germanium, substitutional Ga dopant (Ga_Ge), in its lowest form at each charge
functional: HSE06
relaxation volume for q = -1, E_F at the VBM: 1.2 Å³
defect relaxation volume in charge state -1 at E_F = E_CBM: -6.9 Å³
strain derivative of the defect formation energy, dE_f/dε, for biaxial tension in the (001) plane, q = -1, E_F at the VBM: -7 meV/%
strain derivative of the defect formation energy under uniaxial tension along [110], charge state -1, Fermi level at the VBM: -3 meV/%

aluminum nitride, Si-on-Al substitution complexed with a N vacancy (Si_Al–V_N), in its lowest form at each charge
functional: DD-r2SCAN
remark: not checked against measurements
relaxation volume for q = +1, E_F at the VBM: -2.4 Å³
defect relaxation volume in charge state +1 at E_F = E_CBM: 4.6 Å³
strain derivative of the defect formation energy, dE_f/dε, for biaxial tension in the (001) plane, q = +1, E_F at the VBM: 123 meV/%
rate of change of the formation energy with uniaxial-stress tensile strain along [100], q = +1, Fermi energy at the valence band edge, lowest value over orientations: 14 meV/%
max. dE_f/dε over orientations (uniaxial stress ∥ [100], tensile ε > 0, q = +1, E_F = E_VBM): 103 meV/%

NiSi2 (Fm-3m), W on Si's site
functional: r2SCAN
remark: the real crystal may never be dilute in its defects
relaxation volume V_rel calculated with a supercell of 192 lattice sites: 4.3 Å³
shortest defect–Ni distance: 2.47 Å
Q_Bader(W), defect atom: 0.62 e

C-type yttria, N-on-O substitution complexed with an interstitial H atom (N_O–H_i), in its lowest form at each charge
functional: DD-r2SCAN
remark: the pair may not be bound; not checked against measurements
relaxation volume for q = -2, E_F at the VBM: 8.4 Å³
defect relaxation volume in charge state -2 at E_F = E_CBM: -1.0 Å³
biaxial strain coefficient of the defect formation energy ((001) plane, tensile positive), lowest value over all orientations, charge state -2, Fermi energy at the valence-band edge: -83 meV/%
maximum dE_f/dε over defect orientations for biaxial tensile strain in the (001) plane, q = -2, E_F at the VBM: -80 meV/%
rate of change of the formation energy with uniaxial-stress tensile strain along [110], q = -2, Fermi energy at the valence band edge, lowest value over orientations: -53 meV/%
max. dE_f/dε over orientations (uniaxial stress ∥ [110], tensile ε > 0, q = -2, E_F = E_VBM): -12 meV/%

Ta (Im-3m), Ru on Ta's site
functional: r2SCAN
remark: the same calculation in PBEsol missed its lab check
relaxation volume: -5.6 Å³
slope of the defect formation energy versus biaxial strain in the (110) plane (tensile positive): 67 meV/%
strain coefficient of the formation energy for uniaxial stress along [100], tension positive: 18 meV/%

bixbyite In2O3 (Ia-3), Si on In's site, in its lowest form at each charge
functional: HSE06
remark: not checked against measurements
relaxation volume for q = +1, E_F at the VBM: -15.8 Å³
defect relaxation volume in charge state +1 at E_F = E_CBM: -9.8 Å³
strain derivative of the defect formation energy, dE_f/dε, for biaxial tension in the (001) plane, q = +1, E_F at the VBM: 173 meV/%
rate of change of the formation energy with uniaxial-stress tensile strain along [110], q = +1, Fermi energy at the valence band edge, lowest value over orientations: 36 meV/%
max. dE_f/dε over orientations (uniaxial stress ∥ [110], tensile ε > 0, q = +1, E_F = E_VBM): 81 meV/%

hexagonal La2O3 (P-3m1), Sc on La's site, in its lowest form at each charge
functional: HSE06
remark: not checked against measurements
relaxation volume for q = -1, E_F at the VBM: -2.3 Å³
defect relaxation volume in charge state -1 at E_F = E_CBM: -3.1 Å³

zinc-blende GaAs (F-43m), Y on Ga's site next to a vacancy of Ga, in the lowest form on its migration path
functional: DD-r2SCAN
remark: the same calculation in r2SCAN missed its lab check
relaxation volume for q = -3, E_F at the VBM: 3.0 Å³
defect relaxation volume in charge state -3 at E_F = E_CBM: -51.8 Å³

scandium trialuminide (Pm-3m), interstitial F atom (F_i), most stable site, F next to 3 Al and 1 Sc
functional: r2SCAN
remark: rough, from a coarse k-mesh
relaxation volume: 12.5 Å³

aluminum, substitutional Ta dopant complexed with an Al vacancy (Ta_Al–V_Al), in the lowest form on its migration path
functional: r2SCAN
remark: the same calculation in PBEsol missed its lab check
relaxation volume: -2.8 Å³

beta-Ga2O3 (C2/m), N on O's site next to Si on Ga's site, in its lowest form at each charge
functional: HSE06
remark: the pair may not be bound; not checked against measurements
relaxation volume for q = +1, E_F at the VBM: -2.6 Å³
defect relaxation volume in charge state +1 at E_F = E_CBM: 4.8 Å³

α-quartz silica (P3221), C-on-Si substitution complexed with an interstitial H atom (C_Si–H_i), in its lowest form at each charge
functional: HSE06
remark: not checked against measurements
relaxation volume for q = +1, E_F at the VBM: -18.8 Å³
defect relaxation volume in charge state +1 at E_F = E_CBM: -1.9 Å³
strain derivative of the defect formation energy, dE_f/dε, for biaxial tension in the (001) plane, q = +1, E_F at the VBM: 75 meV/%
rate of change of the formation energy with uniaxial-stress tensile strain along [100], q = +1, Fermi energy at the valence band edge, lowest value over orientations: 0 meV/%
max. dE_f/dε over orientations (uniaxial stress ∥ [100], tensile ε > 0, q = +1, E_F = E_VBM): 88 meV/%

hafnia (Pca21), Hf vacancy complexed with an interstitial H atom (V_Hf–H_i), in its lowest form at each charge
functional: r2SCAN
remark: not checked against measurements
relaxation volume for q = -1, E_F at the VBM: 4.6 Å³
defect relaxation volume in charge state -1 at E_F = E_CBM: 2.8 Å³
strain derivative of the defect formation energy, dE_f/dε, for biaxial tension in the (001) plane, q = -1, E_F at the VBM: 3 meV/%
strain derivative of the defect formation energy under uniaxial tension along [100], charge state -1, Fermi level at the VBM: 67 meV/%

zinc-blende SiGe (F-43m), interstitial Zn atom (Zn_i), an ordered alloy, in the lowest form on its migration path
functional: PBEsol
remark: a rival form or path lies close; not checked against measurements
relaxation volume for q = +2, E_F at the VBM: 13.7 Å³
defect relaxation volume in charge state +2 at E_F = E_CBM: 7.5 Å³

zinc-blende boron nitride, C-on-N substitution complexed with a B vacancy (C_N–V_B), in its lowest form at each charge
functional: r2SCAN
remark: not checked against measurements
relaxation volume for q = -1, E_F at the VBM: 2.6 Å³
defect relaxation volume in charge state -1 at E_F = E_CBM: 2.1 Å³
biaxial strain coefficient of the defect formation energy ((001) plane, tensile positive), lowest value over all orientations, charge state -1, Fermi energy at the valence-band edge: -145 meV/%
maximum dE_f/dε over defect orientations for biaxial tensile strain in the (001) plane, q = -1, E_F at the VBM: -79 meV/%
rate of change of the formation energy with uniaxial-stress tensile strain along [110], q = -1, Fermi energy at the valence band edge, lowest value over orientations: -140 meV/%
max. dE_f/dε over orientations (uniaxial stress ∥ [110], tensile ε > 0, q = -1, E_F = E_VBM): -1 meV/%

PtSi (Pnma), Ni on Si's site
functional: PBEsol
remark: the crystal distorts easily, so it may depend on the cell
relaxation volume V_rel calculated with a supercell of 192 lattice sites: -4.2 Å³
shortest defect–Si distance: 2.40 Å
off-center displacement of the Ni defect atom: 0.18 Å
Q_Bader(Ni), defect atom: 0.02 e